Calculations on La$_{3}$Pd$_{3}$Ge (Imm2) with SOGGA yield a density of electronic states g(E) within roughly 0.2 eV on either side of the Fermi level of 0.610 states/eV per atom. With HSE06, we obtain for the BaPt$_{2}$Al$_{2}$(101) surface (I4/mmm) (8.0 Å film) (remark: doubtful) a density of electronic states g(E) within roughly 0.2 eV on either side of the Fermi level of 0.570 states/eV per atom. Calculations on the Sc$_{2}$Pd$_{2}$Sn(100) surface (P4/mbm) (7.5 Å film) with r²SCAN yield a density of electronic states g(E) within roughly 0.2 eV on either side of the Fermi level of 0.502 states/eV per atom. With r²SCAN, we obtain for the (11-20) surface of Mn4GaC2As (P-6m2) (5.8 Å film) a density of electronic states g(E) within roughly 0.2 eV on either side of the Fermi level of 0.466 states/eV per atom, an electron spin polarization in an energy window around E$_{F}$ of 1.02 % and a maximum site-projected spin moment of 3.022 μ_B. With BEEF-vdW, we obtain for GdPdSb (P6$_{3}$mc) a density of electronic states g(E) within roughly 0.2 eV on either side of the Fermi level of 0.668 states/eV per atom, an electron spin polarization in an energy window around E$_{F}$ of -71.79 % and a maximum site-projected spin moment of 6.765 μ_B. With r2SCAN+SOC, we obtain for TiRhAs (P-62m) a density of electronic states g(E) within roughly 0.2 eV on either side of the Fermi level of 0.542 states/eV per atom. Calculations on the Mg$_{4}$Au$_{3}$In(10-10) surface (R-3m) (6.8 Å film) with vdW-DF-C09 (remark: doubtful: the cells may differ in a second way, such as a distortion that only some of them made, so their differences needn't come from the stated change) yield a density of electronic states g(E) within roughly 0.2 eV on either side of the Fermi level of 0.355 states/eV per atom. Calculations on the MoIr(110) surface (P4/mmm) (7.7 Å film) with SCAN+rVV10 yield a density of electronic states g(E) within roughly 0.2 eV on either side of the Fermi level of 0.904 states/eV per atom. Calculations on Sc$_{2}$ZrPd$_{3}$ (P4/mmm) with EV93 yield a density of electronic states g(E) within roughly 0.2 eV on either side of the Fermi level of 0.880 states/eV per atom. With r²SCAN, we obtain for the ScZrRuAg(110) surface (P4mm) (4.5 Å film) a density of electronic states g(E) within roughly 0.2 eV on either side of the Fermi level of 0.680 states/eV per atom. With HSE06, we obtain for the (110) surface of FeCo3Ge (Cmcm) (7.6 Å film) a density of electronic states g(E) within roughly 0.2 eV on either side of the Fermi level of 0.194 states/eV per atom, an electron spin polarization in an energy window around E$_{F}$ of 9.60 % and a maximum site-projected spin moment of 3.367 μ_B. With HSE06, we obtain for the (110) surface of Fe3PtNi2 (P4/mmm) (7.3 Å film) a density of electronic states g(E) within roughly 0.2 eV on either side of the Fermi level of 0.288 states/eV per atom and a maximum site-projected spin moment of 3.473 μ_B.